1. MgZnO2 in P3m1, neutral He interstitial, 36-atom cell: SCAN calculated largest energy gap near the Fermi level 2.372 eV, calculated energy of the lowest unoccupied state relative to the highest occupied state 2.372 eV [experiment: Mg0.5Zn0.5O (alloy): band gap = 4.5 eV (film)]
2. WTaS3Se, nitrogen substituting for sulfur (site 1 of 3) in a sheet, 1 in 18: r2SCAN+SOC electronic DOS in a window of about ±0.4 eV centered on the Fermi energy 0.417 states/eV per atom